First-principles data

| crystal | space group | system | theory | result |
|---|---|---|---|---|
| MnFeO₂ | No. 122 | - | r2SCAN+U | E_f -1.66 eV atom⁻¹ |
| Pb2CuGaO4 | P21/c | - | r2SCAN+U | net magnetization 0.00 Bohr magnetons per atom |
| chalcopyrite ZnGeSb2 | I-42d | (110) surface | DFT-r2SCAN | E_surf 0.58 J/m^2 |
| Ag2NiSnO4 | P2/m | - | DFT-HSE06 | HSE06-calculated scattering efficiency S of the strongest Raman band above 50 cm⁻¹ 174.9 10⁻⁹ per cm and steradian; sum of HSE06 scattering efficiencies of all Raman peaks above 50 cm⁻¹ excluding longitudinal optical phonons 343.8 10⁻⁹ per cm and steradian; HSE06 area fraction of the strongest peak in the Raman spectrum 51 %; highest zone-centre vibrational wavenumber from HSE06, excluding the LO shift 661 cm⁻¹ |
| disodium tetraborate (Na₂B₄O₇) | No. 110 | - | a fit to the RPA's screening (on r2SCAN's bands) | screening wave vector 1.41 Å⁻¹ |
| Ba₃ScGe | No. 129 | - | DFT-r2SCAN | spin polarization of the current (negative for minority spin) 0.00 %; ħω_p (minimum over directions) 0.90 eV; ωp (maximum over directions) 1.39 eV; ρλ product 70.0 10⁻¹⁶ Ω m²; minimum ρλ over the transport axes 58.6 10⁻¹⁶ Ω m²; ρλ along the worst axis 114.9 10⁻¹⁶ Ω m² |
| ReB2-type RuB2 | P63/mmc | (10-10) surface | DFT-r2SCAN | work function φ 4.98 eV |
| LiRh2Ga3 | P-3m1 | (01-12) surface | DFT-PBEsol | E_surf 1.23 J/m^2 |